At the DFT (LDA) level, Sc2AsN [P4/mmm] (remark: doubtful: it includes the strain energy of another functional's geometry) shows an E_mix (ref. ScN and ScAs, both Fm-3m) of 562.3 meV atom⁻¹.